Zr3Te2S [R32, no. 155], +1.6% biaxial strain in the (0001) plane, other dimensions held; DFT-PBE; minimum optical phonon frequency ω_min at the Γ point (imaginary modes negative) 108.8 cm⁻¹
Pd3La3TlGa2 [P-6, no. 174]; DFT-PBE; calculated band gap 0.0 eV
Sc2YN3 [Immm]; DFT-PBEsol; mean atomic volume 12 Å³/atom
MgZnPI [P3m1, no. 156], -0.8% biaxial strain in the (0001) plane; AM05; minimum optical phonon frequency ω_min at the Γ point (imaginary modes negative) 59.13 cm⁻¹